ωB97M-V//r2SCAN+rVV10 gives SnCl4 adsorbed on bare Si(100), with buckled dimers (p(2×2)) (coverage 0.85 per nm², reacted: split into SnCl2 (on Si) and 2 × Cl (on Si), 2 Sn-Cl bonds opened) (remark: the same calculation in r2SCAN+rVV10 missed its lab check; other products may be lower) an energy of reactive adsorption from the gas phase, negative for exothermic adsorption of -5.49 eV.